Computed values

compound; space group; case; functional; result
Mg₅HfPt₆; #65; (100) facet, slab: large; RPBE; adsorption energy of CO by RPBE -1.335 eV
TiIrGe; Ima2; -; DFT (PBEsol); net moment 0.00 μB per atom
Mg2SnS4; Pnma; (121) surface; r2SCAN meta-GGA; surface energy 0.53 J/m²
olivine-type cadmium orthogermanate; #62; -; HSEsol; "electronic permittivity 3.61; lowest optical vibration at Γ 35 cm⁻¹; highest vibration at Γ, with the longitudinal shift 827 cm⁻¹"